First-principles data

BiTiNbO6 in P1 was studied in r2SCAN, where its depth of the self-trapped electron's level equals 0.92 eV, its electron self-trapping energy equals 0.34 eV and its depth of the level of an electron self-trapped on Nb equals 0.92 eV.

TiSnO4 in P21212, no. 18 was studied in r2SCAN, where its depth of the self-trapped electron's level equals 0.93 eV, its electron self-trapping energy equals 0.30 eV and its self-trapping energy of an electron on a metal or metalloid equals 0.30 eV.

RbMoSbO6 in Ima2 was studied in r2SCAN, where its depth of the self-trapped electron's level equals 1.57 eV, its electron self-trapping energy equals 0.67 eV and its self-trapping energy of an electron on a metal or metalloid equals 0.67 eV.

Within r2SCAN, Lu2TiO5 in Ama2 is found to have a depth of the self-trapped electron's level of 1.72 eV, an electron self-trapping energy of 0.78 eV and a self-trapping energy of an electron on a metal or metalloid of 0.78 eV.

Mg2Nb2O7 in C2/m, no. 12 was studied in r2SCAN, where its depth of the self-trapped electron's level equals 2.00 eV, its electron self-trapping energy equals 0.75 eV and its self-trapping energy of an electron on a metal or metalloid equals 0.75 eV.

potassium trimolybdate in C2/c, no. 15 was studied in r2SCAN, where its depth of the self-trapped electron's level equals 1.76 eV, its electron self-trapping energy equals 0.80 eV and its self-trapping energy of an electron on a metal or metalloid equals 0.80 eV.

KNaTiO3 in C2/c was studied in r2SCAN, where its depth of the self-trapped electron's level equals 1.94 eV, its electron self-trapping energy equals 0.82 eV and its self-trapping energy of an electron on a metal or metalloid equals 0.82 eV.

CTGS in P321, no. 150 was studied in r2SCAN, where its depth of the self-trapped electron's level equals 1.91 eV, its electron self-trapping energy equals 0.59 eV and its self-trapping energy of an electron on a metal or metalloid equals 0.59 eV.

Within r2SCAN, cubic pyrochlore calcium pyroniobate is found to have a depth of the self-trapped electron's level of 0.79 eV, an electron self-trapping energy of 0.17 eV and a self-trapping energy of an electron on a metal or metalloid of 0.17 eV.

Within r2SCAN, Ba3SrNb2O9 in P63/mmc, no. 194 is found to have a depth of the self-trapped electron's level of 1.95 eV, an electron self-trapping energy of 0.79 eV and a depth of the level of an electron self-trapped on Nb of 1.95 eV.

Within r2SCAN, Sr2MgTeO6 in C2/m, no. 12 is found to have a depth of the self-trapped electron's level of 1.88 eV, an electron self-trapping energy of 0.31 eV and a self-trapping energy of an electron on a metal or metalloid of 0.31 eV.

Within r2SCAN, scheelite strontium tungstate in I41/a, no. 88 is found to have a depth of the self-trapped electron's level of 2.00 eV, an electron self-trapping energy of 0.87 eV and a depth of the level of an electron self-trapped on Sr of 0.00 eV.

Bi2MgTiO6 in R3 was studied in r2SCAN, where its depth of the self-trapped electron's level equals 1.29 eV, its electron self-trapping energy equals 0.47 eV and its self-trapping energy of an electron on a metal or metalloid equals 0.47 eV.

Within r2SCAN, Hf3SnO8 in P2, no. 3 is found to have a depth of the self-trapped electron's level of 1.91 eV, an electron self-trapping energy of 0.55 eV and a depth of the level of an electron self-trapped on Hf of 0.00 eV.

Within r2SCAN, Bi2TiO5 in Cmc21, no. 36 is found to have a depth of the self-trapped electron's level of 0.89 eV, an electron self-trapping energy of 0.14 eV and a depth of the level of an electron self-trapped on Ti of 0.89 eV.

BiInTa2O8 in P-1 was studied in r2SCAN, where its depth of the self-trapped electron's level equals 1.14 eV, its electron self-trapping energy equals 0.23 eV and its depth of the level of an electron self-trapped on Ta equals 0.00 eV.

Within r2SCAN, cesium tetratellurite in I-42d, no. 122 is found to have a depth of the self-trapped electron's level of 2.11 eV and an electron self-trapping energy of 0.58 eV.

Within r2SCAN, ordered Ge0.125Si0.875O2 in Immm, no. 71 is found to have a depth of the self-trapped electron's level of 2.62 eV, an electron self-trapping energy of 0.89 eV and a self-trapping energy of an electron on a metal or metalloid of 0.89 eV.

Within r2SCAN, ErIn(BO3)2 in R-3, no. 148 is found to have a depth of the self-trapped electron's level of 2.11 eV and an electron self-trapping energy of 0.49 eV.

scheelite-type SrMoO4 in I41/a was studied in r2SCAN, where its depth of the self-trapped electron's level equals 1.76 eV, its electron self-trapping energy equals 0.76 eV and its self-trapping energy of an electron on a metal or metalloid equals 0.76 eV.

Within r2SCAN, barium magnesium niobate in P-3m1, no. 164 is found to have a depth of the self-trapped electron's level of 0.97 eV and an electron self-trapping energy of 0.15 eV.

Zr3SnO8 in P-43m, no. 215 was studied in r2SCAN, where its depth of the self-trapped electron's level equals 1.26 eV, its electron self-trapping energy equals 0.48 eV and its self-trapping energy of an electron on a metal or metalloid equals 0.48 eV.

Within r2SCAN, pyrochlore Y2Ti2O7 in Fd-3m is found to have a depth of the self-trapped electron's level of 1.44 eV, an electron self-trapping energy of 0.54 eV and a depth of the level of an electron self-trapped on Ti of 1.44 eV.

RbMoO2(AsO4) in Fddd, no. 70 was studied in r2SCAN, where its depth of the self-trapped electron's level equals 1.31 eV, its electron self-trapping energy equals 0.43 eV and its self-trapping energy of an electron on a metal or metalloid equals 0.43 eV.